Computed values

- Pd2Ni3GeSi3(010) in Amm2, 5.4 Å film: r2SCAN (remark: doubtful: it includes the strain energy of another functional's geometry) surface energy γ 1.72 J/m²
- Mn2Ga3 in P4/m, (100) surface, 9.0 Å film: HSE06 (remark: doubtful: it includes the strain energy of another functional's geometry) surface energy γ 0.82 J/m²
- InAl3P2As2 in Cm, (010) surface, 10.0 Å film: r2SCAN+D3(BJ) surface energy γ 1.00 J/m²
- intermetallic IrNi3CuAl5(110) in P4mm, 8.2 Å film: r2SCAN surface energy γ 1.70 J/m²
- La2Y2Ge2O in I4/mmm, (100) surface, 6.8 Å film: MACE-MPA-0 (machine-learned potential) surface energy γ 0.90 J/m²
- intermetallic RuCo2Cu(100) in I-4m2, 5.3 Å film: MACE-MPA-0 (machine-learned potential) surface energy γ 2.19 J/m²
- Ti3Pt2PdZn2Al(010) in Amm2, 19.3 Å film: MACE-MPA-0 (machine-learned potential) surface energy γ 1.95 J/m²
- intermetallic MgLaCu2Al(100) in I-4m2, 4.1 Å film: HSE06 (remark: doubtful: it includes the strain energy of another functional's geometry) surface energy γ 1.08 J/m²